Calculations on monoclinic YSi4B18C (space group C2/m) with r2SCAN shifted to the HSE06 gap yield a refractive index at 37° from [001] at a wavelength of 589 nm of 3.22, a RI at 589 nm (along b) of 3.33 and a refractive index at 589 nm in a direction 52° from the a axis of 3.37.